{"formula": "HfZrSi2O8", "sg": "I-4m2", "xc": "r2SCAN", "bulk/shear modulus ratio": 2.10, "P-wave velocity VP [km s⁻¹]": 8.10, "shear sound velocity [km s⁻¹]": 4.37, "Debye-averaged speed of sound [km s⁻¹]": 4.88, "characteristic Debye temperature Θ [K]": 656, "theoretical minimum κL [W/mK]": 1.9}
{"formula": "CsNaPtSb2", "sg": "Cmcm", "xc": "r²SCAN+rVV10", "distance between the nearest platinum and antimony atoms [Å]": 2.67, "distance between the nearest sodium and platinum atoms [Å]": 2.97, "distance between the nearest cesium and antimony atoms [Å]": 3.77}